Calculated properties

r²SCAN predicts that an O atom (bonded to 2 In, 1 Ga and 1 Zn; 3.12 Å from the defect) at an O vacancy holding one H (charge +1; as H on metal; the missing O was bonded to 2 In and 1 Ga; nearest metals Ga at 1.9 Å, In at 2.0 Å, In at 2.4 Å, Ga at 3.3 Å and Zn at 3.4 Å) in amorphous InGaZnO4 (cooled at 3 K/ps) (remark: not checked against measurements; a learned potential made the glass; without the cell's charged background, about 0.2 eV higher per unit of positive charge; with the core hole its sign may differ) has an O 1s BE shift (initial state only) vs. mean O BE of the defect-free film of 0.03 eV and an initial-state oxygen 1s core-electron binding energy minus that of the same atom without the defect of 0.07 eV.